Simulation summary

Task: estimate the harmonic transition-state theory on RPBE//rev-vdW-DF2 result for the reaction MoCp2* + H* → Mo(Cp)* + CpH* on Mo(321) (remark: an adsorbate's ring lies on the surface, and has nearly left its metal; the saddle is only one stage's, and another may be higher; the barrier may be far too high, as the path may not begin at the reactant's lowest pose; DFT didn't follow the whole path; the saddle is mainly another motion than the bond's breaking).
Answer: 200 °C forward rate constant per site at unit coverages, log10(k/s⁻¹) -2.7, 300 °C forward rate constant per site at unit coverages, log10(k/s⁻¹) 0.0 and 400 °C forward rate constant per site at unit coverages, log10(k/s⁻¹) 2.0

Q: What does r²SCAN+rVV10 give for isolated Ta(ads) at step B (triangular microfacet) of Mg(0001) (remark: this method missed its lab check on metal adatoms; one such structure, met by chance)?
A: The adsorption energy from the isolated gas-phase atom, surface-incorporated or rearranged configuration is -5.435 eV.